Crystal & Symmetry & Functional & Heat of formation [eV/atom] \\
\hline
Ta$_{2}$W$_{3}$V$_{4}$ & P$\bar{3}$m1, No. 164 & DFT (PBEsol) & -0.04 \\
ZrNi$_{2}$P$_{2}$ & P$\bar{3}$m1, No. 164 & r2SCAN meta-GGA & -1.01 \\
Nb$_{4}$ZnC$_{2}$S & P$\bar{6}$m2, No. 187 & r2SCAN meta-GGA & -0.72 \\
TaNbTi$_{2}$C$_{3}$ & R3m, No. 160 & HSE06 hybrid DFT & -0.82 \\